Simulation summary

formula & space group & case & method & remark & defect formation energy at mid-gap [eV] \\
\hline
monoclinic BaAs$_{2}$ & Pc, no. 7 & phosphorus atom occupying an arsenic lattice site (P$_\text{As}$), lattice site 2a (0.11 0.49 0.24), growth environment most favourable for its incorporation & r2SCAN+rVV10 with HSE06 band edges & - & 0.07 \\
BaLa2Sc2O7 & P42/mnm & F on O's site, site 8j at 0.3 0.3 0.29, in the growth that favours it most & r2SCAN with HSE06 band edges & further charges may be stable & -1.08 \\
SrC2O2N2 & R3c & La on Sr's site, in equilibrium with the phases into which the crystal would decompose & r2SCAN with HSE06 band edges & further charges may be stable & 0.32 \\
Ag2ZnSiSe4 & I-4 & Se vacancy, in the growth that favours it most & r2SCAN with HSE06 band edges & - & 1.81 \\
orthorhombic Ga$_{2}$CaSe$_{4}$ & Fddd, no. 70 & antisite gallium on the calcium sublattice (Ga$_\text{Ca}$), lattice site 8a (0.12 0.12 0.12), growth environment most favourable for its incorporation & r2SCAN with HSE06 band edges & - & 1.11 \\
h-BN & P63/mmc & Cd on B's site, in the growth that favours it most & r2SCAN+rVV10 with HSE06 band edges & further charges may be stable & 6.59 \\
monoclinic CuBiO$_{2}$ & P2$_{1}$/m, no. 11 & interstitial hydrogen atom (H$_\text{i}$), at the defect's most favorable μ limit & r2SCAN+rVV10 with HSE06 band edges & - & 0.62 \\
monoclinic UMgSr$_{2}$O$_{6}$ & P2$_{1}$/c, no. 14 & magnesium vacancy (V$_\text{Mg}$), at the defect's most favorable μ limit & r2SCAN with HSE06 band edges & further charges may be stable & 2.74 \\
xenotime TbPO$_{4}$ & - & oxygen self-interstitial (O$_\text{i}$), at the defect's most favorable μ limit & r2SCAN with HSE06 band edges & - & 3.24 \\
tetragonal Mg$_{2}$TeSe & I$\bar{4}$2d, no. 122 & selenium vacancy (V$_\text{Se}$), at the defect's most favorable μ limit & r2SCAN+rVV10 with HSE06 band edges & further charges may be stable & 1.55 \\
zinc-blende ZnSe & - & antisite selenium on the zinc sublattice (Se$_\text{Zn}$), at the defect's most favorable μ limit & r2SCAN with HSE06 band edges & - & 1.79 \\
cotunnite-type CaH$_{2}$ & - & magnesium atom occupying a calcium lattice site (Mg$_\text{Ca}$), at the defect's most favorable μ limit & r2SCAN with HSE06 band edges & - & 0.99 \\